Calculated properties

HSE06-D3(BJ)//r2SCAN+rVV10 with a CCSD(T) cluster correction gives the reaction SiH3Cl(g) → SiH2Cl* + H* (dissociative adsorption) at the two atoms of one dimer (bare Si and bare Si) on otherwise H-passivated Si(001)-2×1 surface (lateral cell area of 2.36 nm²) (remark: r2SCAN+rVV10 missed its lab check on barriers) a transition-state energy relative to the adsorbed state of 0.13 eV, an ETS relative to separated reactants of -0.21 eV and a ΔE‡_rev of 2.22 eV.
ωB97M-V//r2SCAN+rVV10 predicts that the reaction O-H* + W(NtBu)2(NMe2)2 → O-W(NtBu)2(NMe2)* + HNMe2 (first ligand exchange) on α-cristobalite SiO2(101) surface with a single-silanol density of 4.9 nm⁻² (lateral cell area of 1.63 nm²) (remark: r2SCAN+rVV10 missed its lab check on barriers) has a transition-state energy relative to the adsorbed state of 0.19 eV, an ETS relative to separated reactants of -0.98 eV, a backward barrier from the adsorbed products of 0.82 eV and an energetic span of the reaction path, desorption included (largest rise from any state to a later one) of 0.66 eV.
RPBE//r2SCAN+rVV10 gives the reaction NH3(g) → NH2* + H* (dissociative adsorption; NH2 goes to the Si atom and H to the Ge atom) at the two atoms of one dimer (bare Si and bare Ge) on clean Si(001)-2×1 (2.36 nm² cell) (remark: r2SCAN+rVV10 missed its lab check on barriers) a transition-state energy relative to the adsorbed state of 1.26 eV, an ETS relative to separated reactants of 0.15 eV and a ΔE‡_rev of 1.38 eV.
ωB97M-V//r2SCAN+rVV10 gives the reaction O-H* + BCl3 → O-BCl2* + HCl (first ligand exchange) on α-Al2O3(0001), hydroxylated, 15.3 bridging OH groups/nm² (lateral cell area of 1.37 nm²) (remark: r2SCAN+rVV10 missed its lab check on barriers) a transition-state energy relative to the adsorbed state of 0.43 eV and an ETS relative to separated reactants of -1.10 eV.